Simulation summary

Calculations on BaYCuTe3 (space group Cmcm) with an optimally tuned hybrid (PBE-based, with a spin-orbit correction) yield a theoretical lowest direct band gap minus fundamental band gap from the optimally tuned hybrid of 0.41 eV. With an optimally tuned hybrid (PBE-based), we obtain for K5Ag6TbCu2F32 (space group No. 3) (remark: 4f levels left out) a theoretical lowest direct band gap minus fundamental band gap from the optimally tuned hybrid of 0.00 eV, a tuned short-range exact-exchange admixture of 35.8 % and a mean-square spread of the Wannier orbital chosen for optimal tuning of 0.54 Å². With an optimally tuned hybrid (PBE-based), we obtain for Li3BP2O8 (space group P-1) a theoretical lowest direct band gap minus fundamental band gap from the optimally tuned hybrid of 0.00 eV, a tuned short-range exact-exchange admixture of 38.0 % and a mean-square spread of the Wannier orbital chosen for optimal tuning of 0.82 Å². With an optimally tuned hybrid (PBE-based, with a spin-orbit correction), we obtain for BaO (barium monoxide) (space group No. 220) a theoretical lowest direct band gap minus fundamental band gap from the optimally tuned hybrid of 0.00 eV. With an optimally tuned hybrid (PBE-based, with a spin-orbit correction), we obtain for CsCl-type cesium iodide (space group No. 221) a theoretical lowest direct band gap minus fundamental band gap from the optimally tuned hybrid of 0.00 eV.